{"compound": "the gas-phase protolysis HfCl4 + CH3OH → Hf(CH3O)Cl3 + HCl", "method": "PBE0-D3(BJ)//ωB97X-D3(BJ)", "remark": "the same calculation in ωB97M-V missed its lab check on transition metals' reaction enthalpies", "298 K reaction enthalpy [kJ mol⁻¹]": -1.6}
{"compound": "gas-phase reaction Mo((CH3)3CN)2Cl2 → Mo((CH3)3CN)(NH)Cl2 + CH3C(CH2)CH3", "method": "CCSD(T)//PBE0-D3(BJ)", "remark": "not checked against measurements", "ΔH_298K of reaction [kJ mol⁻¹]": 110.1}